At the CCSD(T)//ωB97X-D3(BJ) level, the gas-phase dissociative ionization e⁻ + ZnMeBr → ZnMe + Br⁺ + 2 e⁻ (remark: not checked against measurements) shows a 0 K thermochemical threshold energy of 15.86 eV.